Calculated properties

## YIr₃B₂(0001) [P6/mmm], top layer a half layer of YB₂, then 3 Ir
DFT-r2SCAN results
work function: 3.19 eV

## CoRuMnSn [Fm3̄m], chemically disordered alloy
DFT-r2SCAN results
E_mix: 28.5 meV/atom
ΔH_mix/[x(1 − x)]: 0.228 eV per shared site
net spin moment ms: 1.08 μ_B/atom
mass per unit volume: 9.75 g/cm3
deviation from Vegard's law, (V − V_Vegard)/V_Vegard: 1.2 %

## La₅V₃O₇S₆(011) [Pmmn], top layer LaOS, then O
DFT-r2SCAN results
surface energy per unit area: 0.86 J/m²

## D03-ordered Fe₃Co(110), top layer Fe₃Co, then Fe₃Co
DFT-r2SCAN results
scalar surface stress ½ Tr f (positive if tensile): 2.0 N/m

## Mg₂SeS [R3̄m], N incorporated on the Se sublattice
r2SCAN with HSE06 band edges results
remark: further charges may be stable
ε(0/1−) − Ev: 0.14 eV
Ec − ε(0/1−): 2.75 eV

## SrSc₂(SeO₃)₄ [P1̄], Sr antisite on the Sc site, 1e position (0.5, 0.5, 0), grown under conditions most conducive to this defect
r2SCAN with HSE06 band edges results
remark: further charges may be stable
defect formation energy at mid-gap: 0.70 eV

## Zr3Te [I-4]
DFT-r2SCAN results
formation energy from the elements: -0.58 eV atom⁻¹

## baddeleyite-type HfO₂, Ta-Zr pair (Ta_Hf–Zr_Hf)
DFT-HSE06 results
net spin moment at charge +1: 0 Bohr magnetons
net spin moment at charge 0: 1 Bohr magnetons
net spin moment at charge -1: 2 Bohr magnetons

## InAl₄Sb₅ [Imm2], Al antisite on the In site, Δμ at the growth limit of lowest defect ΔHf
r2SCAN+rVV10 with HSE06 band edges results
E_form at the VBM (q = 0): 0.00 eV

## SrCu₄S₃(100) [Cmcm], top layer SrCu₄S₃, then SrCu₄S₃, from the bulk band edges
DFT-r2SCAN results
conduction band minimum below the vacuum level: 4.01 eV

## Co₂B₂O₅(101̄) [P1̄], top layer O, then Co, from the bulk band edges
DFT-HSE06 results
ionization potential: 6.60 eV

## CuInGeSe4 [I-4], (001) surface, ending in half a plane of Ge over 2 Se
r2SCAN+rVV10 results
mean surface energy γ: 0.60 J/m²
directionally averaged mean tensile surface stress f: 0.9 N/m

## SrCaZnSbAs(100) [Cmc2₁], top layer SrCaZnSbAs, then SrCaZnSbAs
r2SCAN+rVV10 results
vertical relaxation of surface antimony (negative towards the centre of the slab): 0.14 angstrom
vertical relaxation of surface zinc (negative towards the centre of the slab): -0.26 angstrom
vertical relaxation of surface strontium (negative towards the centre of the slab): -0.04 angstrom
vertical relaxation of surface arsenic (negative towards the centre of the slab): 0.04 angstrom
vertical relaxation of surface calcium (negative towards the centre of the slab): -0.11 angstrom

## Sc₀.₂₅V₀.₇₅Ni₂Sn [Fm3̄m], chemically disordered alloy
DFT-r2SCAN results
formation energy from the elements: -0.25 eV atom⁻¹

## La₁₂MgIn₃(100) [P4/mmm], top layer 8 La, then La₄MgIn₃
DFT-r2SCAN results
work function: 3.00 eV

## GeSb₄Te₆S(0001) [P3̄m1], top layer Te, then Sb and S, from the bulk band edges
DFT-HSE06 results
conduction band minimum below the vacuum level: 4.23 eV